DFT results

When ordered Ba0.5Sr0.5Zr0.5Ti0.5O3 in F-43m, #216 is calculated with SevenNet-l3i5+D3(BJ) (machine-learned potential) (remark: doubtful: the cell and its end members may not have kept one structure), the excess enthalpy over a mechanical mixture of Fm-3m Ba2ZrTiO6 and Fm-3m Sr2ZrTiO6 is 4.294 meV/atom.